Computed values

Crystal & System & Theory & Remark & Reacting Hf-N distance at the transition state [Å] & Reacting N-H distance at the transition state (shorter of two) [Å] & Reacting N-H distance at the transition state (longer of two) [Å] & Reacting Hf-Cl distance at the transition state [Å] & Reacting H-Cl distance at the transition state [Å] \\
\hline
a-Si$_3$N$_4$ with 4.3 NH$_2$/nm² and 4.3 NH/nm² & reaction N-H* + HfCl4 → N-HfCl3* + HCl at a full inhibitor layer of butyltrihydroxysilane (bound by Si(nBu)(OH)3 + NH2* → SiC4H11O3* + NH3; 3.4 per nm²), surface cell area 1.16 nm² & r2SCAN+rVV10 & an unconfirmed saddle; one patch of a glass that a learned potential made; the slab has a lower form & 2.30 & 1.63 & 5.30 & 3.90 & 1.42 \\